Computed values

compound & case & functional & remark & EC(doped) − EC(undoped) with the host cores aligned [eV] & band-unfolding weight of the CBM state [%] & proportion of the CBM wavefunction residing on Al [%] \\
\hline
R3m-phase InGaZnO4 doped on the Zn site at Al/(Al + Zn) = 25 at.% (3.1×10²¹ Al atoms/cm³) & crystal with Ga and Zn in separate layers, periodic array of neutral dopants, at the undoped r2SCAN lattice, no spin-orbit coupling & HSE06 on r²SCAN geometries & not checked against measurements & -0.354 & 99 & 1.6 \\